r2SCAN+rVV10 run on BiScBa in I4/mmm, #139 finished: Bader volume averaged over Ba sites = 32.2 Å^3, Bader volume averaged over Sc sites = 20.5 Å^3, Bader volume averaged over Bi sites = 49.7 Å^3
r2SCAN+rVV10 run on RuRaCl₆ in C2/c, #15 finished: Bader volume averaged over Ra sites = 28.9 Å^3, Bader volume averaged over Ru sites = 12.5 Å^3, Bader volume averaged over Cl sites = 29.7 Å^3
r2SCAN meta-GGA run on CaY4In5 in P4/mmm finished: Bader volume averaged over Ca sites = 15.3 Å^3, Bader volume averaged over Y sites = 18.6 Å^3, Bader volume averaged over In sites = 35.7 Å^3
r2SCAN meta-GGA run on Ga₂Au₄TiSc in P4/mmm, #123 finished: Bader volume averaged over Sc sites = 10.3 Å^3, Bader volume averaged over Ti sites = 10.1 Å^3, Bader volume averaged over Au sites = 22.1 Å^3, Bader volume averaged over Ga sites = 14.1 Å^3
r2SCAN meta-GGA run on MgRh4Zn2Sn in P4/mmm finished: Bader volume averaged over Mg sites = 5.0 Å^3, Bader volume averaged over Rh sites = 18.4 Å^3, Bader volume averaged over Zn sites = 11.3 Å^3, Bader volume averaged over Sn sites = 14.2 Å^3
r2SCAN meta-GGA run on Co₅AgS₈ in F4̄3m, #216 finished: Bader volume averaged over Ag sites = 19.1 Å^3, Bader volume averaged over Co sites = 10.0 Å^3, Bader volume averaged over S sites = 18.9 Å^3
r2SCAN meta-GGA run on PtV₃C in Imma, #74 finished: Bader volume averaged over V sites = 9.4 Å^3, Bader volume averaged over Pt sites = 23.6 Å^3, Bader volume averaged over C sites = 10.5 Å^3
r2SCAN meta-GGA run on Pt₃SmB in P4mm, #99 finished: Bader volume averaged over Sm sites = 15.8 Å^3, Bader volume averaged over Pt sites = 19.4 Å^3, Bader volume averaged over B sites = 6.7 Å^3